Computed values

At the HSE06 level, a neutral Si-site vacancy (next to 4 Ir and 5 Ni) in orthorhombic Ni3IrSi2 (space group Pmc2_1) (24-atom cell) shows a density of states N(E) averaged over approximately EF ± 0.4 eV of 0.352 states/eV per atom.

According to vdW-DF3-opt2, Pt substituting for Cu in Ag5Cu (space group Amm2) (1 in 6) has a density of states N(E) averaged over approximately EF ± 0.4 eV of 0.284 states/eV per atom.

At the r²SCAN level, monoclinic Co3Rh2Ru2 (space group Cm) shows a density of states N(E) averaged over approximately EF ± 0.4 eV of 1.039 states/eV per atom, a spin polarization P close to the Fermi level of -33.25 % and a largest single-site spin moment (m_max) of 2.068 μ_B.

At the r2SCAN+rVV10 level, Sn incorporated on the Fe sublattice in orthorhombic Al6Fe (space group Cmcm) (25% Sn) shows a density of states N(E) averaged over approximately EF ± 0.4 eV of 0.403 states/eV per atom.

According to PBEsol, Fe incorporated on the Cr sublattice in trigonal CrHf2N3 (space group P-3m1) (1 in 8) has a density of states N(E) averaged over approximately EF ± 0.4 eV of 0.271 states/eV per atom, a spin polarization P close to the Fermi level of -33.03 %, a total spin magnetic moment of the cell of 16.88 μ_B and a largest single-site spin moment (m_max) of 2.930 μ_B.

At the r²SCAN level, Sc incorporated on the Rh sublattice in tetragonal Sn2Rh (space group I4/mcm) (1 in 8) shows a density of states N(E) averaged over approximately EF ± 0.4 eV of 0.420 states/eV per atom.

At the WC level, tetragonal Ni2PtPdGe2 (space group P4mm) shows a density of states N(E) averaged over approximately EF ± 0.4 eV of 0.250 states/eV per atom.

At the HSE06 level, tetragonal Al8V4Sc (space group I4/mmm) shows a density of states N(E) averaged over approximately EF ± 0.4 eV of 0.373 states/eV per atom.

According to BEEF-vdW, rhombohedral Y3O (space group R-3c) has a density of states N(E) averaged over approximately EF ± 0.4 eV of 1.087 states/eV per atom.

According to HSE06, Hf4Ti2SiGe3 (space group Amm2) has a density of states N(E) averaged over approximately EF ± 0.4 eV of 0.558 states/eV per atom and a mixing energy relative to Hf2TiSi2 and Hf2TiGe2 in the P4/mbm structure of 0.804 meV per atom.

At the r²SCAN level, Cd substituting for Cu (site 2 of 5) in Co3Ag4Cu5 (space group P3m1) (20% Cd) shows a density of states N(E) averaged over approximately EF ± 0.4 eV of 0.470 states/eV per atom, a spin polarization P close to the Fermi level of -46.01 % and a largest single-site spin moment (m_max) of 2.062 μ_B.

According to r²SCAN, Cd incorporated on the In sublattice in trigonal InY3Mg2 (space group P-3m1) (25% Cd) has a density of states N(E) averaged over approximately EF ± 0.4 eV of 0.803 states/eV per atom.

At the HSE12 level, monoclinic Sn2Ag2SiGeSe8 (space group C2) shows a density of states N(E) averaged over approximately EF ± 0.4 eV of 0.349 states/eV per atom.

According to PBEsol, monoclinic InWO4 (space group P2_1/c) has a density of states N(E) averaged over approximately EF ± 0.4 eV of 0.401 states/eV per atom.

According to PBEsol, Be substituting for Fe (site 1 of 4) in Fe13Ge3 (space group Pm-3m) (1 in 26) has a density of states N(E) averaged over approximately EF ± 0.4 eV of 1.002 states/eV per atom, a spin polarization P close to the Fermi level of -14.78 % and a largest single-site spin moment (m_max) of 2.494 μ_B.

According to BEEF-vdW, a neutral Sr-site vacancy in tetragonal AlZn4Sr2Ge3 (space group P-4m2) (30-atom cell) has a density of states N(E) averaged over approximately EF ± 0.4 eV of 0.274 states/eV per atom.